DFT results

Task: estimate the HSE06 ΔSCF on r2SCAN+rVV10 geometries result for an N atom (in C9H24HfN3O3; bonded to 2 C and Hf, and to Hf of the surface; one of 2 alike) of the adsorbed product of the step O-Hf(NEtMe)3* + O3 → O-Hf(NEtMe)2(NMeCHMe-OOOH)* (earlier: Hf(NEtMe)4 binds at O-H and loses NEtMe as HNEtMe) on hydroxylated m-HfO2(-111) slab with 2.3 singly coordinated and 2.3 bridge-bonded OH groups per nm² of surface (adsorbate coverage of 0.76 per nm²) (remark: not checked against measurements; the product may have lower forms).
Answer: N 1s binding energy shift vs. N bound to 2 C and Hf in gaseous TEMAH 0.48 eV

Q: What does PBEsol give for wurtzite AlN with P on 4.17% of the anion sites (stress-free, Al48P2N46 cell) (remark: the same calculation in r2SCAN+rVV10 missed its lab check)?
A: The ε∞ (E ⊥ c) is 4.78 and the ε_zz^∞ (z ∥ c) is 5.09.

Task: estimate the PBE0-D3(BJ) result for the gas-phase reaction SiH3F → SiH3 + F.
Answer: Si-L bond length in the reactant (L = leaving ligand, bound through F) 1.601 Å, total Wiberg-Mayer bond index to the leaving ligand 0.66, compliance-based force constant of the bond that breaks 518 N/m, total Bader charge of the departing ligand in the reactant complex -0.86 e and electronic bond dissociation energy without fragment relaxation 612 kJ mol⁻¹

Q: What does r²SCAN give for an O atom (bonded to 2 In and 2 Ga; 2.66 Å from the defect) at interstitial H (charge -1; as H on metal; nearest metals Ga at 1.7 Å, In at 2.3 Å, Ga at 2.5 Å, In at 2.8 Å and In at 3.1 Å) in amorphous In-Ga mixed oxide with a molar In-to-Ga ratio of 1:5 (remark: such values missed their lab check; a learned potential made the glass; usually not the lowest form at this charge)?
A: The ¹⁷O QCC (C_Q) is -2.36 MHz and the asymmetry η_Q of the quadrupole coupling tensor is 0.48.

Q: What does r2SCAN+rVV10 give for Zr-doped rutile TiO2 (1 Zr replacing Ti in 8 formula units) ((110) film coherently strained to MoO2, space group Cm) (remark: not checked against measurements; for one orientation of the dopants)?
A: The mean bond distance around Ti is 1.913 Å, the min. Ti bond length is 1.811 Å, the effective coordination number (ECN) of titanium is 5.4, the maximum displacement of titanium atoms from their ideal sites is 0.31 Å, the mean bond distance around Zr is 2.053 Å and the min. Zr bond length is 2.027 Å.

Q: What does PBEsol give for Nb grown pseudomorphically on Zr(0001) (remark: the same calculation in r2SCAN+rVV10 missed its lab check on wetting)?
A: The differential formation energy per atom of monolayer 1, unstrained bulk metal reference (wetting if negative) is 0.81 eV, the layer 2 addition energy per atom, relative to the equilibrium bulk metal is -0.06 eV, the layer 3 addition energy per atom, relative to the equilibrium bulk metal is 0.27 eV, the areal energy cost of depositing the first monolayer from the bulk metal (negative if favorable) is 1.48 J m⁻² and the burial energy per atom of the first monolayer, below the substrate's top layer is -0.48 eV.

Q: What does r2SCAN+rVV10 give for a Pca2_1 Hf0.5Zr0.5O2 (001) slab in vacuum (4 cation layers) (spontaneous polarization along c, Hf and Zr on alternating atomic planes, 1 F⁻ per 26 Å² added at the positive surface with an equal number of O exchanged for F at the negative one) (remark: not checked against measurements; the k-mesh can miss a band edge)?
A: The electron affinity from the bulk CBM at the positive polar surface is 2.35 eV and the bulk-based EA of the negatively polarized surface is 3.36 eV.

Q: What does transition-state theory with Eckart tunneling on PBE0-D3(BJ)//ωB97X-D3(BJ) give for the gas-phase ligand exchange Ru(CH3)Cp(CO)2 + Si2H6 → RuHCp(CO)2 + CH3SiH2SiH3 (remark: not checked against measurements; part of the path wasn't followed, so the barrier may be higher)?
A: The log₁₀ of the rate coefficient in cm³ molecule⁻¹ s⁻¹ at 100 °C in the high-pressure limit is -38.6, the log₁₀ of the rate coefficient in cm³ molecule⁻¹ s⁻¹ at 200 °C in the high-pressure limit is -33.6, the log₁₀ of the rate coefficient in cm³ molecule⁻¹ s⁻¹ at 300 °C in the high-pressure limit is -30.4 and the log₁₀ of the rate coefficient in cm³ molecule⁻¹ s⁻¹ at 400 °C in the high-pressure limit is -28.0.

Q: What does HSE06 give for oxygen at an interstitial site complexed with boron replacing silicon in 4H-SiC (4H polytype, charge 0, spin 1/2, on the hexagonal site of Si, about C1 symmetry, nucleus: Si with 4 C at 1.87 to 1.89 Å, 4.52 Å from the atom with the most spin) (remark: the isotropic part lacks core polarization)?
A: The isotropic part of the ²⁹Si hyperfine tensor is -10.3 MHz and the anisotropic ²⁹Si hyperfine constant b (A∥ = a + 2b) is -1.58 MHz.

Task: estimate the PBEsol ΔSCF on r2SCAN+rVV10 geometries result for a C atom (in C5O5W; bonded to O and W; one of 5 alike) of reacted W(CO)6 (split into C5O5W (on Si) and CO (on Si)) on Si(100)-p(2×2) (clean, buckled dimers) (adsorbate coverage of 0.85 per nm²) (remark: its lab check passed, but had no case like this; other products may be lower; less sure, as electrons probably drifted into a level that the hole pulls down).
Answer: C 1s core-level binding energy (CLBE, from the surface's pre-adsorption vacuum level, aligned to one measured peak) 291.69 eV

Q: What does rev-vdW-DF2 give for the CHCHCHC* fragmentation step giving CHCHC* + CH* on an Rh(111) slab (remark: this method missed its lab check)?
A: The E_a from the adsorbed reactant is 0.92 eV.

Q: What does ωB97M-V//r2SCAN+rVV10 give for tricarbonyl(trimethylenemethane)ruthenium adsorbed on low-cristobalite SiO2(101) carrying 4.9 Si-H moieties per nm² (in-plane cell area 1.63 nm²) (remark: not checked against measurements)?
A: The molecular adsorption energy (negative if bound) is -0.47 eV.

Q: What does CCSD(T)//ωB97X-D3(BJ) give for the gas-phase dissociative electron attachment e⁻ + AcOMe → OAc⁻ + CH3 (parent molecule: methyl acetate) (remark: not checked against measurements)?
A: The thermodynamic threshold energy at 0 K is 0.48 eV.

Task: estimate the B2GP-PLYP-D3(BJ)//ωB97X-D3(BJ) result for the gas-phase dissociative ionization e⁻ + Ta(NtBu)(NEt2)2 → Ta(NEt2)2 + NtBu⁺ (rearranged) + 2 e⁻ (remark: not checked against measurements).
Answer: thermodynamic threshold energy at 0 K 12.18 eV

Q: What does ωB97X-D3(BJ) give for the pre-reaction adduct for gas-phase formation of NH3 and SiF(NH2)3 from HF and Si(NH2)4 (singlet; second reactant: a molecular model of an amino group; surface modeled: silicon nitride)?
A: The separation of the silicon and fluorine atoms between which the reaction forms a bond is 3.29 Å and the Si-F Mayer bond order (bond formed by the reaction) is 0.06.

Q: What does scalar-relativistic CCSD(T) give for a neutral Se atom interacting with a neutral Pt atom in vacuum (CM-frame energies, classical scattering off the repulsive wall of the lowest electronic state found) (remark: not checked against measurements)?
A: The momentum-transfer cross section at 100 eV is 4.76 Å², the momentum-transfer cross section at 300 eV is 3.18 Å², the momentum-transfer cross section at 1000 eV is 1.81 Å² and the momentum-transfer cross section at 3000 eV is 0.999 Å².